{"compound": "cubic gallium arsenide", "system": "interstitial P, defect charge -1, concentration 1e20 cm⁻³, carrier-phonon scattering not included", "method": "r²SCAN + T-matrix and Boltzmann transport", "remark": "this method missed its lab check on dopants that give free carriers; the defect's scattering is probably a little low", "mean phonon-defect scattering rate τ⁻¹ at a frequency of 0.5 THz [ns⁻¹]": 0.18, "mean phonon-defect scattering rate τ⁻¹ at a frequency of 1 THz [ns⁻¹]": 5.2, "mean phonon-defect scattering rate τ⁻¹ at a frequency of 1.5 THz [ns⁻¹]": 83, "mean phonon-defect scattering rate τ⁻¹ at a frequency of 2 THz [ns⁻¹]": 96, "mean phonon-defect scattering rate τ⁻¹ at a frequency of 3 THz [ns⁻¹]": 63, "mean phonon-defect scattering rate τ⁻¹ at a frequency of 4 THz [ns⁻¹]": 35}
{"compound": "zinc-blende aluminum arsenide", "system": "Ta-on-Al substitution, defect charge +2, concentration 1e20 cm⁻³, carrier-phonon scattering not included", "method": "r²SCAN + T-matrix and Boltzmann transport", "remark": "this method missed its lab check on dopants that give free carriers; the defect's scattering is probably a little low", "mean phonon-defect scattering rate τ⁻¹ at a frequency of 0.5 THz [ns⁻¹]": 0.10, "mean phonon-defect scattering rate τ⁻¹ at a frequency of 1 THz [ns⁻¹]": 2.3, "mean phonon-defect scattering rate τ⁻¹ at a frequency of 1.5 THz [ns⁻¹]": 29, "mean phonon-defect scattering rate τ⁻¹ at a frequency of 2 THz [ns⁻¹]": 210, "mean phonon-defect scattering rate τ⁻¹ at a frequency of 3 THz [ns⁻¹]": 85, "mean phonon-defect scattering rate τ⁻¹ at a frequency of 4 THz [ns⁻¹]": 81}
{"compound": "w-aluminum nitride", "system": "Cr-on-Al substitution, charge state -1, 4 unpaired electrons, free-carrier scattering neglected, defect concentration 1 × 10²⁰ cm⁻³", "method": "HSE06 (partly with r²SCAN force constants) + T-matrix and Boltzmann transport", "remark": "the same calculation in r2SCAN missed its lab check on dopants that give free carriers; the defect's scattering is probably a little low; leaves out scattering by the defect's spin or reorientation", "mean phonon-defect scattering rate τ⁻¹ at a frequency of 2 THz [ns⁻¹]": 1.5, "mean phonon-defect scattering rate τ⁻¹ at a frequency of 3 THz [ns⁻¹]": 18, "mean phonon-defect scattering rate τ⁻¹ at a frequency of 4 THz [ns⁻¹]": 330, "mean phonon-defect scattering rate τ⁻¹ at a frequency of 6 THz [ns⁻¹]": 110, "mean phonon-defect scattering rate τ⁻¹ at a frequency of 8 THz [ns⁻¹]": 93, "mean phonon-defect scattering rate τ⁻¹ at a frequency of 12 THz [ns⁻¹]": 110}
{"compound": "C", "space_group": "Fd-3m", "system": "Mg on C's site, neutral, 2 unpaired electrons, 1e20 defects/cm³", "method": "PBEsol (partly with r²SCAN force constants) + T-matrix and Boltzmann transport", "remark": "the same calculation in r2SCAN missed its lab check; leaves out scattering by the defect's spin or reorientation; rough, as its spin state depends on the k-points; sensitive to a small gap between the defect's levels", "mean phonon-defect scattering rate τ⁻¹ at a frequency of 4 THz [ns⁻¹]": 88, "mean phonon-defect scattering rate τ⁻¹ at a frequency of 6 THz [ns⁻¹]": 120, "mean phonon-defect scattering rate τ⁻¹ at a frequency of 8 THz [ns⁻¹]": 530, "mean phonon-defect scattering rate τ⁻¹ at a frequency of 12 THz [ns⁻¹]": 220, "mean phonon-defect scattering rate τ⁻¹ at a frequency of 16 THz [ns⁻¹]": 220, "mean phonon-defect scattering rate τ⁻¹ at a frequency of 24 THz [ns⁻¹]": 160}
{"compound": "indium gallium zinc oxide (ZnInGaO₄)", "space_group": "R3m", "system": "Fe-on-In substitution, ordered approximant, q = +2 defect with 3 unpaired e⁻, 1E20 defects/cc, free-carrier scattering not included", "method": "HSE06 (partly with r²SCAN force constants) + T-matrix and Boltzmann transport", "remark": "the same calculation in r2SCAN missed its lab check on dopants that give free carriers; the defect's scattering is probably a little low; leaves out scattering by the defect's spin or reorientation; the change in the bonds probably reaches beyond the atoms calculated; the real, disordered material conducts heat much less well", "mean phonon-defect scattering rate τ⁻¹ at a frequency of 1 THz [ns⁻¹]": 0.60, "mean phonon-defect scattering rate τ⁻¹ at a frequency of 1.5 THz [ns⁻¹]": 3.1, "mean phonon-defect scattering rate τ⁻¹ at a frequency of 2 THz [ns⁻¹]": 9.9}
{"compound": "zinc-blende ZnSe", "space_group": "F-43m", "system": "Ge on Zn's site, neutral, 1e20 defects/cm³", "method": "r²SCAN + T-matrix and Boltzmann transport", "remark": "this method missed its lab check", "mean phonon-defect scattering rate τ⁻¹ at a frequency of 0.5 THz [ns⁻¹]": 0.92, "mean phonon-defect scattering rate τ⁻¹ at a frequency of 1 THz [ns⁻¹]": 110, "mean phonon-defect scattering rate τ⁻¹ at a frequency of 1.5 THz [ns⁻¹]": 75, "mean phonon-defect scattering rate τ⁻¹ at a frequency of 2 THz [ns⁻¹]": 48, "mean phonon-defect scattering rate τ⁻¹ at a frequency of 3 THz [ns⁻¹]": 27}
{"compound": "4H-silicon carbide", "space_group": "P6₃mc", "system": "Pd-on-C substitution, 4H, hexagonal carbon site, neutral charge state, defect density 1e20 cm⁻³", "method": "PBEsol (partly with r²SCAN force constants) + T-matrix and Boltzmann transport", "remark": "the same calculation in r2SCAN missed its lab check; from a small supercell, whose images affect the defect strongly", "mean phonon-defect scattering rate τ⁻¹ at a frequency of 2 THz [ns⁻¹]": 3.4, "mean phonon-defect scattering rate τ⁻¹ at a frequency of 3 THz [ns⁻¹]": 370, "mean phonon-defect scattering rate τ⁻¹ at a frequency of 4 THz [ns⁻¹]": 270, "mean phonon-defect scattering rate τ⁻¹ at a frequency of 6 THz [ns⁻¹]": 73, "mean phonon-defect scattering rate τ⁻¹ at a frequency of 8 THz [ns⁻¹]": 130, "mean phonon-defect scattering rate τ⁻¹ at a frequency of 12 THz [ns⁻¹]": 140}
{"compound": "cubic gallium phosphide", "system": "interstitial C, charge state +1, 1 unpaired electron, free-carrier scattering neglected, defect concentration 1 × 10²⁰ cm⁻³", "method": "HSE06 (partly with r²SCAN force constants) + T-matrix and Boltzmann transport", "remark": "the same calculation in r2SCAN missed its lab check on dopants that give free carriers; the defect's scattering is probably a little low; leaves out scattering by the defect's spin or reorientation; from a small supercell, whose images affect the defect strongly", "mean phonon-defect scattering rate τ⁻¹ at a frequency of 0.5 THz [ns⁻¹]": 0.039, "mean phonon-defect scattering rate τ⁻¹ at a frequency of 1 THz [ns⁻¹]": 0.77, "mean phonon-defect scattering rate τ⁻¹ at a frequency of 1.5 THz [ns⁻¹]": 6.1, "mean phonon-defect scattering rate τ⁻¹ at a frequency of 2 THz [ns⁻¹]": 46, "mean phonon-defect scattering rate τ⁻¹ at a frequency of 3 THz [ns⁻¹]": 63}